{"formula": "AlRh", "sg": "Pm-3m", "case": "dissolved Y, chemical potentials bounded by the elemental phases or spontaneous vacancy formation, competing compounds not considered", "xc": "optB86b-vdW on r2SCAN geometries", "remark": "the same calculation in r2SCAN missed its lab check; this route is in doubt", "equilibrium activation energy of diffusion by Al vacancies, from its most stable site (Rh-rich) [eV]": 1.74, "equilibrium activation energy of diffusion by Al vacancies, from its most stable site (Al-rich) [eV]": 3.47}